DFT results

With HSE06 with spin–orbit coupling, we obtain for Al0.625Ga0.375P0.375Sb0.625/InP on InP(110) a conduction band offset of the second layer with respect to the first layer of -0.589 eV, a valence band offset of the first layer with respect to the second layer of 0.585 eV, a computed energy gap of the first layer of 1.39 eV and a computed energy gap of the second layer of 1.38 eV.
Calculations on Si0.15625Ge0.84375/Si0.9375Sn0.0625 on Si(001) with HSE06 with spin–orbit coupling yield a conduction band offset of the second layer with respect to the first layer of -0.338 eV, a valence band offset of the first layer with respect to the second layer of 0.632 eV, a computed energy gap of the first layer of 0.552 eV and a computed energy gap of the second layer of 0.846 eV.
With a dielectric-dependent hybrid with spin–orbit coupling, we obtain for the β-Al0.25In0.5Ga1.25O3–β-Al1.25Ga0.75O3 heterointerface grown on β-Ga2O3(010) a conduction band offset of the second layer with respect to the first layer of 1.57 eV, a computed energy gap of the first layer of 4.58 eV and a computed energy gap of the second layer of 6.37 eV.
Calculations on the In0.125Al0.3125Ga0.5625N–GaN heterointerface grown on GaN(0001) with HSE06 with spin–orbit coupling yield a conduction band offset of the second layer with respect to the first layer of -0.00721 eV, a computed energy gap of the first layer of 3.24 eV and a computed energy gap of the second layer of 3.22 eV.